First-principles data

DFT-PBEsol predicts that the band of the symmetric N-C stretch of CH3 bonded to N (2 modes per cell) at the reacting site after the step O-Mo(NMe2)3* → O-MoH(NMe2)2* + MeN=CH2 (earlier: Mo(NMe2)4 binds at O-H and loses NMe2 as HNMe2) on α-cristobalite SiO2(101) with 4.9 single silanols per nm² (1.6 nm² cell) (remark: not checked against measurements; the product may have lower forms) has a surface-normal component of the infrared intensity per cell of 80 km/mol.

DFT-PBEsol predicts that the band of the antisymmetric Al-C stretch of CH3 bonded to Al (mixed with the rock of CH3 bonded to Al; the higher in wavenumber of 2 such; 2 modes per cell) at the reacting site after the step O-SiMe3* + Al2Me6 → O-Al2Me5* + SiMe4 (earlier: SiMe3(NMe2) binds at O-H and loses NMe2 as HNMe2) on hydroxylated α-Al2O3(0001), with 15.3 bridging OH per nm² (1.4 nm² cell) (remark: not checked against measurements; the product may have lower forms; rough, from few k-points) has a total in-plane IR intensity per cell (both components added) of 56 km/mol.

r2SCAN+rVV10 gives the band of the bend of SiH bonded to three Si (10 modes per cell) at the reacting site before the step Si-H* + Ir(acac)3 → Si-Ir(acac)2* + Hacac on Si(100)-(2×1), with one H on each dimer atom (1.2 nm² cell) (remark: not checked against measurements) a surface-normal component of the infrared intensity per cell of 1.1 km/mol.

DFT-PBEsol gives the band of the Si-N stretch of NH2 bonded to Si (mixed with the motion of the slab's own bonds; the lower in wavenumber of 2 such; one mode per cell) at the reacting site after the step N-H* + Hf(NEtMe)4 → N-Hf(NEtMe)3* + HNEtMe on β-Si3N4(0001) with 6.0 NH2 and 6.0 NH per nm² (1.5 nm² cell) (remark: not checked against measurements; the product may have lower forms; less sure, as it couples to atoms that were held) a surface-normal component of the infrared intensity per cell of 21 km/mol.

r2SCAN+rVV10 predicts that the band of the Ga-C stretch of CH3 bonded to Ga (one mode per cell) at the reacting site after the step O-GaMe2* + H2O → O-GaMe(OH)* + CH4 (earlier: GaMe3 binds at O-H and loses Me as CH4) on a-InGaZnO<sub>4</sub> (6.9 OH/nm²) (computational cell 1.2 nm² in area) (remark: not checked against measurements; one small patch, and a learned potential made the glass; the product may have lower forms) has a surface-normal component of the infrared intensity per cell of 20 km/mol.

DFT-PBEsol gives the band of the S-H stretch of weakly hydrogen-bonded SH bonded to Ge (the lower in wavenumber of 2 such; one mode per cell) at the reacting site after the step S-H* + Hf(NMe2)4 → S-Hf(NMe2)3* + HNMe2 on Ge(100)-(2×1) surface made up of H–Ge–Ge–SH dimers with all SH groups on one side of the row (computational cell 1.3 nm² in area) (remark: not checked against measurements; the product may have lower forms; rough, from few k-points) a total in-plane IR intensity per cell (both components added) of 1300 km/mol.

rev-vdW-DF2 predicts that the band of the antisymmetric C-H stretch of CH3 bonded to three Mo (the lower in wavenumber of 2 such; one mode per cell) at the reacting site after the step AlMe3 → AlMe2* + Me* on pristine Mo(110) (computational cell 1.1 nm² in area) (remark: not checked against measurements; the product may have lower forms) has a surface-normal component of the infrared intensity per cell of 0.0 km/mol.

r2SCAN+rVV10 gives the band of the twist of CH2 bonded to C and three Ru (one mode per cell) at the reacting site after the step ZnEt2 → ZnEt* + Et* on bare Ru(0001) (1.0 nm² cell) (remark: not checked against measurements; the product may have lower forms) a surface-normal component of the infrared intensity per cell of 0.0 km/mol.